Computed values

At the HSE06 level, an extra carbon atom in an interstitial position near the SiO$_{2}$/SiC(1$\bar{1}$00) boundary (4H polytype) (1.1 Å into the amorphous SiO2 from interface 1, bonded to 1 C + 1 O at charge +2, bonded to 1 O + 2 Si at charge -2) (remark: one site in one model) shows a net spin moment (charge state 0) of 0.00 μB, a length of the C atom's shortest bond, to O (charge state 0) of 1.261 Å and an intrinsic atomic orbital (IAO) charge of the C atom (charge state 0) of 0.32 e.

According to ωB97M-V/SMD//B3LYP-D4, the second intermediate in the aqueous cleavage of the Si-H bond of Si(OH)F2-H by OH⁻ (3 further explicit waters, etchant at 1 mol/L, associative path; at this point: with the bond broken and a new group on the center) has an intrinsic atomic orbital charge on the central Si of 2.05 e and an intrinsic atomic orbital charge on the leaving H of -0.53 e.

At the r²SCAN+rVV10 on r²SCAN geometries level, interstitial Au in a-Si:H with 10 at.% H (charge +1, Fermi level at mid-gap, mean over cells' lowest sites) (remark: not checked against measurements; a learned potential made the glass; the glass settled further in some cells) shows a solution energy (against bulk Au) of -0.13 eV and a solution energy (against a free Au atom) of -3.95 eV.

According to rev-vdW-DF2, C$_{2}$H$_{4}$* -> CH$_{2}$CH* + H* on RhSi(011) with the MnP structure, Si-terminated, in the b < a < c setting (remark: this method missed its lab check) has an activation barrier from the adsorbed reactant of 0.89 eV and an energy of the transition state relative to the gas-phase reactant of -0.15 eV.

At the HSE06 ΔSCF on r²SCAN geometries level, the metal atom (of those within 4 Å) whose 1s level changes most at an O vacancy (charge +2) in amorphous multicomponent oxide with In, Ga and Zn cations in a mole ratio of 1:3:2 (remark: not checked against measurements; a learned potential made the glass; without the cell's charged background, about 0.2 eV higher per unit of positive charge; most sites include a lasting rearrangement of the glass) shows a core-level Zn 2p binding-energy shift (relative to its element's mean in the defect-free film, mean over 9 sites where that is Zn) of 0.32 eV, a core-level Zn 2p binding-energy shift (relative to its element's mean in the defect-free film, lowest of 9 sites where that is Zn) of -0.57 eV, a core-level Zn 2p binding-energy shift (relative to its element's mean in the defect-free film, highest of 9 sites where that is Zn) of 1.27 eV, a core-level Zn 2p binding-energy shift (relative to its element's mean in the defect-free film, mean over the 3 sites where it's bonded to 3 O) of 0.88 eV and a core-level Zn 2p binding-energy shift (relative to its element's mean in the defect-free film, mean over the 4 sites where it's bonded to 4 O) of -0.12 eV.

According to HSE06, Ga substitutional at the S site of freestanding single-layer GaS (remark: such values missed their lab check) has a transition level above valence band (0/-1) of 1.79 eV, a transition level below conduction band (0/-1) of 1.45 eV and a transition level relative to the vacuum level (0/-1) of -4.99 eV.

At the r²SCAN level, an O atom (bonded to 1 In and 2 Ga; 2.92 Å from the defect) at an O vacancy holding two H (charge 0; as two H on metals; the missing O was bonded to 2 In and 1 Ga; nearest metals Ga at 1.9 Å, In at 2.0 Å, In at 2.5 Å, Zn at 3.1 Å and Ga at 3.4 Å) in InGaZnO$_{4}$ quenched into the amorphous state at 3 K ps⁻¹ (remark: such values missed their lab check; a learned potential made the glass) shows a quadrupole coupling C_Q of ¹⁷O of 6.36 MHz and a field-gradient asymmetry η of 0.17.

At the rev-vdW-DF2//r²SCAN+rVV10 level, HF on amorphous HfO$_{2}$ with fluorine at 6.7 per nm² (coverage 0.84 per nm², intact) (remark: not checked against measurements; one small patch, and a learned potential made the glass; the surface is metastable, as it has a lower form; at best metastable, as a reacted form is lower in r2SCAN+rVV10; a bond of the surface opens) shows an adsorption energy (negative if bound) of -0.99 eV.

According to rev-vdW-DF2, the transition state for diffusion of N into the Cu(100) surface (1.7 N atoms/nm², between its most stable site on the surface and that up to 2.15 Å deep) has a height of N above the clean surface's top atoms of -1.27 Å, a distance from N to the nearest Cu of 1.90 Å and a Bader charge of N of -1.06 e.

According to PBE0-D3(BJ)//ωB97X-D3(BJ), the pre-reactive complex for HfCl$_{4}$ + Si(OH)(CH$_{3}$)(OSiH$_{3}$)$_{2}$ → Hf(OSi(CH$_{3}$)(OSiH$_{3}$)$_{2}$)Cl$_{3}$ + HCl (gas phase) (singlet; second reactant: a molecular model of a silanol beside a methyl; surface modeled: a low-k organosilicate) (remark: not checked against measurements) has an enthalpy at 298 K relative to the separated reactants of -83.7 kJ/mol.

At the rev-vdW-DF2 level, CH$_{3}$Cl* on Si-terminated NbSi$_{2}$(10$\bar{1}$2) shows a zero-point energy change on adsorption of 0.03 eV, a net Bader charge on the adsorbate of -0.03 e, a work function change on adsorption (one adsorbate per 1.53 nm²) of -0.50 eV and a highest harmonic wavenumber of the adsorbate of 3088 cm-1.

At the PBE0-D3(BJ) level, the gas-phase reaction WF5(NiPr2) → WF5 + NiPr2 shows a W-N distance to the leaving ligand in the reactant of 1.920 Å, a total Wiberg-Mayer bond order to the leaving ligand of 1.14, a relaxed force constant of the bond that breaks of 420 N/m, a Bader charge on the leaving ligand in the reactant of -0.19 e and an electronic dissociation energy to unrelaxed fragments of 434 kJ/mol.

At the HSE06-D3//r²SCAN+rVV10 level, SiHCl3 adsorbed on fluorinated monoclinic ZrO2(-111), with 18.0 F per nm² (coverage 0.75 per nm², intact) (remark: not checked against measurements; the surface is metastable, as it has a lower form) shows an adsorption energy (negative if bound) of -0.58 eV.

According to r²SCAN+rVV10//rev-vdW-DF2, the reaction Ni(CH3CH(CH2)CH3)Cl* → Ni(CH3C(CH2)CH3)Cl* + H* on Al/Ni-terminated NiAl(110) (remark: this method puts whole depositions too far uphill) has a reaction energy (each species adsorbed separately) of -0.42 eV.

At the r²SCAN level, an O atom (bonded to 1 In and 2 Ga; 2.70 Å from the defect) at an O vacancy holding one H (charge -1; as H on metal; the missing O was bonded to 2 In and 1 Zn; nearest metals Ga at 1.1 Å, Zn at 1.8 Å, Zn at 2.0 Å, In at 3.3 Å and Zn at 3.4 Å) in amorphous multicomponent oxide with In, Ga and Zn cations in a mole ratio of 3:1:1 (remark: such values missed their lab check; a learned potential made the glass; it may ionize in a larger cell; metals trap two of the electrons, and in HSE06 such forms are almost never as stable as charge +1) shows a quadrupole coupling C_Q of ¹⁷O of 5.94 MHz and a field-gradient asymmetry η of 0.31.

At the optB88-vdW//r²SCAN+rVV10 level, the reaction N-H* + Hf(NMe2)4 → N-Hf(NMe2)3* + HNMe2 (Hf(NMe2)4 = tetrakis(dimethylamido)hafnium) at a full inhibitor layer of bis(dimethylamino)dimethylsilane (bound by SiMe2(NMe2)2 + H* → SiC4H12N* + C2H7N; 2.0 per nm²) on OH/NH-covered β-Si$_{3}$N$_{4}$(0001), with 6.0 OH nm⁻² and 6.0 NH nm⁻² (1.50 nm² cell) (remark: not checked against measurements; a surface atom is drawn up, over an unknown barrier; from a constrained structure, not a true saddle; other bonds change too; the slab has a lower form) shows a transition-state energy (relative to the separated reactants) of 4.23 eV, an activation barrier (from the adsorbed state) of 5.02 eV and a shift of the transition-state energy by the inhibitor (inhibited less uninhibited surface, each at its best site) of 4.73 eV.